Calculated properties

Within r2SCAN, Co$_6$Ge$_6$Ho [P6/mmm] is found to have a volume of 13 Å³/atom.

MgO$_{16}$Ti$_8$ [P1] was studied in r2SCAN+U, where its elastic constant (C45) equals 5.1 GPa, its elastic constant (C46) equals -30.1 GPa and its elastic constant (C56) equals 3.0 GPa.

B$_4$Fe$_2$Mg [Immm] was studied in r2SCAN, where its shear modulus equals 171 GPa, its Young's modulus equals 399 GPa, its Poisson ratio equals 0.16, its density equals 5.01 g/cm³, its hydrostatic bulk modulus equals 195 GPa and its universal anisotropy index equals 0.16.

HfPScTe [R3m] was studied in r2SCAN, where its states at Fermi level with spin-orbit coupling equals 0.12 per eV per atom.

AsNi$_2$Y$_5$ [I4/mcm] was studied in r2SCAN, where its unscreened plasma energy of free electrons equals 2.03 eV, its least unscreened plasma energy over polarisations equals 1.88 eV, its lowest plasmon equals 13.81 eV, its plasmonic quality −ε1/ε2 at 633 nm equals 0.06, its sunlight absorbed by an opaque piece equals 45 % and its daylight through a 10 nm film equals 32 %.

Within HSE06, BiCsK$_2$ [Fm-3m] is found to have a theoretical band gap of 1.1 eV.

IrMgSi$_2$ [Cmcm] was studied in r2SCAN, where its reflectance (450 nm) equals 48 %, its reflectance (550 nm) equals 40 %, its reflectance (633 nm) equals 38 % and its reflectance (650 nm) equals 39 %.

Within r2SCAN, Sc3Zr3RhTe2 [P-62m] is found to have a states at the Fermi level per eV per atom of its element (Sc 3d) of 0.76, a states at the Fermi level per eV per atom of its element (Zr 4d) of 0.90, a states at the Fermi level per eV per atom of its element (Rh 4d) of 0.24, a states at the Fermi level per eV per atom of its element (Te 5s) of 0.004 and a states at the Fermi level per eV per atom of its element (Te 5p) of 0.060.

Within r2SCAN + SOC, CsF$_8$NbTl$_2$ [P2/m] is found to have a valence spin splitting of 0.00 meV, a valence spin splitting coefficient α of 0.00 eV Å, a conduction spin splitting of 0.00 meV and a conduction spin splitting coefficient α of 0.00 eV Å.

Ca2Pt4P3 [I-4m2] was studied in r2SCAN, where its interband ε2 (3 eV) equals 11 and its interband ε2 (5 eV) equals 6.8.

Within r2SCAN, AlCo$_3$Ge$_4$Y$_2$ [P-4m2] is found to have a nearest neighbours (Co–Ge) of 2.29 Å, a nearest neighbours (Al–Ge) of 2.54 Å and a nearest neighbours (Y–Ge) of 3.06 Å.

FeCo2Pt [I4/mmm] was studied in r2SCAN, where its mean Bader charge (Fe) equals 0.55 e, its mean Bader charge (Co) equals 0.24 e and its mean Bader charge (Pt) equals -1.03 e.

ordered Hf$_{0.5}$Ti$_{2.5}$C$_2$ [C2/m] was studied in r2SCAN, where its mean Bader charge (Hf) equals 1.95 e, its mean Bader charge (Ti) equals 1.30 e and its mean Bader charge (C) equals -2.11 e.

Zn2Al5 [C2/c] was studied in r2SCAN, where its reflectance (450 nm) equals 90 %, its reflectance (550 nm) equals 89 %, its reflectance (633 nm) equals 87 % and its reflectance (650 nm) equals 87 %.

Within r2SCAN, K2Li14Zr3O14 [Immm] is found to have an energy above hull of 0.0 meV/atom, a cohesive energy of 4.94 eV/atom and a density of 3.18 g/cm³.

Within HSE06, AgNbS$_3$ [P-1] is found to have a theoretical band gap of 0.6 eV.

Rb$_2$KCeF$_6$ [P2$_1$/c] was studied in r2SCAN+U, where its net moment equals 0.1 μB/atom.

Hf2VNi2Pd2As4 [Pm] was studied in r2SCAN, where its largest spin moment within a sphere equals 1.69 μB.

Within r2SCAN+rVV10, LaMgSb$_3$ [Pbcm] is found to have a states at the Fermi level of 0.32 per eV per atom.

Within r2SCAN, H$_6$MnRb$_2$ [Fm-3m] is found to have a distance to the next valence band of its spin of 0.00 eV.

Within r2SCAN, Cr2RuSe4 [P-1] is found to have an electrons per atom (filled shells, Cr 3d) of 4.9, a band centre from the valence band top (filled shells, Cr 3d) of -2.44 eV, an electrons per atom (filled shells, Ru 4d) of 7.0, a band centre from the valence band top (filled shells, Ru 4d) of -3.00 eV, an electrons per atom (filled shells, Se 4p) of 4.4 and a band centre from the valence band top (filled shells, Se 4p) of -3.38 eV.

Au$_3$IrSc$_4$ [P4/mmm] was studied in r2SCAN, where its states at Fermi level with spin-orbit coupling equals 0.66 per eV per atom.

Within r2SCAN+rVV10, Br$_6$CdNp [C2/m] is found to have an electron mass within layers of 15 m_e, an electron density of states mass of 11 m_e, an effective density of conduction states at 300 K of 9.1e+20 per cm³, a distance to the next conduction band of its spin of 0.00 eV, a hole mass of 9.1 m_e and a hole mass within layers of 8.5 m_e.

AlBaSi [P6$_3$/mmc] was studied in r2SCAN, where its volume equals 28 Å³/atom.

Within r2SCAN, FeHfMnTi [P4mm] is found to have a quadrupole coupling size (Ti) of 3.10 MHz, a highest NQR line (Ti) of 0.664 MHz, a field gradient Vzz (Mn) of -0.35 ×10²¹ V/m², a field gradient's asymmetry (Mn) of 0.00, a quadrupole coupling size (Mn) of 2.75 MHz and a highest NQR line (Mn) of 0.826 MHz.

Within r2SCAN, HfZr$_5$ [P6/mmm] is found to have a reflectance (450 nm) of 58 %, a reflectance (550 nm) of 58 %, a reflectance (633 nm) of 55 % and a reflectance (650 nm) of 55 %.

Al$_2$As$_3$Ga [Cc] was studied in r2SCAN, where its gap slope with pressure equals -20.7 meV/GPa, its theoretical gap slope with log volume equals 1.55 eV and its hydrostatic bulk modulus equals 74.9 GPa.

BrOPa [C2/m] was studied in r2SCAN+rVV10, where its electrons per atom (filled shells, Pa 6d) equals 1.8, its band centre from the valence band top (filled shells, Pa 6d) equals -4.99 eV, its electrons per atom (filled shells, Pa 5f) equals 1.8, its band centre from the valence band top (filled shells, Pa 5f) equals -1.43 eV, its electrons per atom (filled shells, O 2p) equals 4.5 and its band centre from the valence band top (filled shells, O 2p) equals -6.52 eV.

Within r2SCAN shifted to the HSE06 gap, Cs$_2$HfO$_{12}$U$_3$ [R-3m] is found to have a refractive index at 589 nm (across c) of 2.03 and a refractive index at 589 nm (along c) of 2.02.

Within HSE06, Cd$_2$Cl$_9$CrRb$_3$ [C2/m] is found to have a theoretical band gap of 2.1 eV.

Bi$_2$TeZr$_6$ [Amm2] was studied in r2SCAN, where its bulk modulus equals 108 GPa.

Within r2SCAN+rVV10, Cs$_3$Sc$_2$Se$_6$Y [C2/m] is found to have a mean electron mass of 0.56 m_e.